DFT results

According to PBEsol, MoUC2 (Pnma) has an average DOS within approximately ±0.4 eV of the Fermi level of 0.922 states/eV per atom.
At the LDA level, a (100) slab of CuAu3 (I4/mmm) (t_film = 7.9 Å) (remark: doubtful: it includes the strain energy of another functional's geometry) shows a surface energy of 1.82 J m⁻².
According to optB88-vdW, Mn2CoAl (F-43m) (remark: doubtful: the moment doesn't fit the electron count, so bands are partly filled on this k-mesh) has a calculated E_LUMO − E_HOMO of 0.000 eV.
At the LDA level, a (11-20) slab of LiNbO3-type TiMgO3 (R3c) (t_film = 10.1 Å) shows an E_vac − E_VBM of 7.30 eV.